When a film, in (100) orientation, of ZrIrSi (about 13 Å thick) is calculated with PBEsol, the length of lattice vector a is 3.941 angstrom, the length of lattice vector b is 7.367 angstrom, the average nearest-neighbor distance ⟨d_NN⟩ is 2.516 angstrom and the separation of the outermost nuclei along the surface normal is 12.72 angstrom.

We ran r2SCAN on hexagonal HfAuAl(11-20) (P63/mmc) (6.7 Å film) and found that its work function is 4.68 eV.

We ran HSE06 on a sheet of InSbGeTe4 (R3m) (2 layers) (remark: doubtful) and found that its valence band maximum below the vacuum level is 5.59 eV.

When a neutral vacancy on the Al sublattice (VAl) (18-fold site) in hexagonal ZrCrAlC (P-6m2) (32-atom cell, from the pure elements) is calculated with HSE06 (remark: doubtful: it includes the strain energy of another functional's geometry), the E_form is 1.76 eV.

When the (001) surface of Sc5S2 (C2/c) (15.5 Å film) is calculated with r2SCAN+D3(BJ)-ATM, the work function is 3.37 eV.

When β1-Ni3Si(311) (7.3 Å film) is calculated with PET-OMat-S (machine-learned potential), the surface energy σ is 2.30 J/m².

We ran r2SCAN on ε1-Cu3Ge (Pmmn) and found that its ΔH_f is 0.01 eV per atom.

When a Bi dopant on a Te site (BiTe) (site 1 of 3) in monoclinic Sr6SeTe5 (C2/m) (1 in 15) is calculated with PBEsol, the cell spin magnetic moment is 0.998 μ_B and the maximum local spin moment is 0.415 μ_B.